Simulation summary

Ge(100)-(2×1):H with one H bonded to each Ge of every dimer, band of the wag of CH2 bonded to C and N (mixed with the umbrella of CH3 bonded to C; 3 modes per cell) at the reacting site after the step Ge-H* + Hf(NEtMe)4 → Ge-Hf(NEtMe)3* + HNEtMe, simulation cell of 1.3 nm² by r2SCAN+rVV10 (remark: the product may have lower forms) -> assigned motion's contribution to the vibrational band 56 %
monoclinic HfO2(001) hydroxylated to 7.6 bridged OH groups/nm², surface Hf atom (bonded to 6 O, and to Cl of the adsorbate; 1.1 Å below the adsorbate-free surface's top heavy atom) beside the adsorbed product of the step O-H* + TaCl5 → O-TaCl4* + HCl, adsorbate coverage of 0.95 per nm² by r2SCAN ΔSCF on r2SCAN+rVV10 geometries (remark: its lab check passed, but had no case like this; the product may have lower forms; less sure for a transition metal in a compound) -> Hf 4f7/2 binding energy shift relative to the substrate peak 0.31 eV, initial-state component of the Hf 4f7/2 binding energy shift with respect to the substrate line 0.21 eV, final-state contribution to the Hf 4f7/2 core-level shift relative to the substrate peak 0.10 eV